First-principles data

oxygen-deficient B-doped rutile TiO2 (2 Ti-site B and 1 O vacancy in 16 f.u.), lowest in energy of the arrangements tried, relaxed to σ_ij = 0, P1 space group, indexed on the ideal rutile cell with a ≤ b / DFT-PBEsol (remark: the same calculation in PBEsol on the r2SCAN+rVV10 structure missed its lab check) / high-frequency dielectric constant along a: 6.35 / clamped-ion permittivity along the b axis: 6.44 / optical permittivity ε_∞ along c: 7.13
a-HfO2 with a surface OH coverage of 6.7 per nm², reaction [C2H5O]* + Ru(EtCp)2 → EtCp* + [C2H5O]Ru(EtCp) (Ru(EtCp)2 = bis(ethylcyclopentadienyl)ruthenium) at a full inhibitor layer of ethanol (bound by EtOH + OH* → C2H5O* + H2O; 5.9 per nm²), 1.19 nm² periodic slab model / rev-vdW-DF2//r2SCAN+rVV10 (remark: not checked against measurements; an inhibitor lifts off the surface, over an unknown barrier; from a constrained structure, not a true saddle; one patch of a glass that a learned potential made) / transition-state energy relative to the separated reactants: 4.09 eV / E_TS − E_IS, with the adsorbed state as initial state (IS): 4.80 eV
Al substituting for Hf at the 180° domain wall on (100) in ferroelectric orthorhombic (Pca2_1) HfO2, with the tetragonal pattern reversed and the polar layers in register, charge -1, defect at (0, 0, 0) of the non-polar parent's cell, one defect per 51 Å² of wall / r2SCAN on r2SCAN+rVV10 geometries (remark: not checked against measurements; the wall slides freely from some places; the wall is held partway through a step, so it depends on the defects' spacing; uncorrected for its images' field, which can attract the wall) / domain-wall binding energy of the defect (positive = bound): 0.277 eV
alpha-quartz SiO2 [P3221], P on O's site, in its lowest form at each charge / DFT-r2SCAN (remark: not checked against measurements) / defect relaxation volume in charge state -1 at E_F = E_VBM: 29.2 Å3 / trace of the relaxation volume tensor for q = -1, E_F at the CBM: 14.3 Å3 / formation energy shift per percent of tensile biaxial (001) strain, q = -1, at E_F = E_V: -135 meV/% / dE_f/dε for uniaxial stress ∥ [100] (ε > 0 in tension, q = -1, E_F = E_VBM, min. over orientations): -84 meV/% / max ∂E_form/∂ε for [100] uniaxial stress, tension positive, maximum taken over orientations, charge state q = -1, ε_F = VBM: -40 meV/%
amorphous InGaZnO4, O atom (bonded to 1 In, 1 Ga and 2 Zn; 3.91 Å from the defect) at interstitial H (charge -1; as a hydroxyl; nearest metals Ga at 2.4 Å, Ga at 2.5 Å, Ga at 2.7 Å, In at 2.8 Å and Ga at 2.9 Å) / HSE06 on r2SCAN geometries (remark: such values missed their lab check; a learned potential made the glass; it may ionize in a larger cell; metals trap two of the electrons, and in HSE06 such forms are almost never as stable as charge +1) / ¹⁷O quadrupole coupling constant (C_Q): -2.96 MHz
lanthanum-doped Hf0.5Zr0.5O2 in the polar Pca2_1 phase, La on 6.25% of cation sites with compensating V_O on 1.56% of O sites, epitaxially strained to the (111) plane of the polar phase at -1% biaxial strain, in its own lowest-energy orientation, single Hf15Zr15La2O63 SQS / r2SCAN+rVV10 / O effective coordination number: 3.3 / mean interatomic distance from O to its bonded neighbors: 2.135 angstrom
NiSi [#62], free-standing wire, 1 nm across and running along [010],, 22 atoms/cell, cell formula Ni11Si11 / PBEsol on rescaled r2SCAN geometries / density of states at the Fermi level: 0.535 states/(eV atom)
beta-Si3N4 [P63/m], interstitial N, charge -1, C1 symmetry, local vibrational mode: the 2nd highest of 2 found about its light atoms, mostly of atoms other than the defect's N, in a phonon gap / HSE06 at r2SCAN's lattice (remark: its lab check passed, but had no case like this; the structure may be metastable in r2SCAN; the defect has a further local mode, which wasn't calculated; may lie within the host's longitudinal optical band) / harmonic vibrational frequency: 777 cm-1
C15 SrAl2, at the r2SCAN equilibrium geometry / DFT-r2SCAN / ρλ at constant λ: 13.3 ×10⁻¹⁶ Ω m²
SiO2/Si(001) interface (model 4), Si dangling bond (backed by three Si, a centre of the Pb family) near the interface, 1.3 Å into Si from interface 1, E_F = E_VBM(Si), H2 molecule reference / DFT-HSE06 (remark: one site in one model; not checked against measurements) / formation energy in charge state +1, referenced to the H-passivated site: 1.32 eV / formation energy in charge state 0, referenced to the H-passivated site: 1.16 eV / formation energy in charge state -1, referenced to the H-passivated site: 2.15 eV
RhCl adsorbed on the Rh(111) surface precovered with 15.9 × 10^14 Si atoms/cm², periodic surface cell of 1.01 square nanometres / RPBE//rev-vdW-DF2 (remark: the same calculation in rev-vdW-DF2 missed its lab check on clean surfaces) / formation energy with Rh(s), HCl(g) and H2(g) as reference states: -1.32 eV / adsorption energy difference from the bare surface (positive if weaker): -1.86 eV
clean TiN(100), reaction W(CO)6 → W(CO)5* + CO* at a full inhibitor layer of butanethiol (bound by BuSH → C4H9S* + ½ H2; 5.6 per nm²), less one molecule per cell,, 1.78 nm² periodic slab model / optB88-vdW//r2SCAN+rVV10 (remark: not checked against measurements; a structure isn't fully relaxed; an unconfirmed saddle; the reference layer relaxed to a lower form) / E_TS − E_IS, with the adsorbed state as initial state (IS): 2.91 eV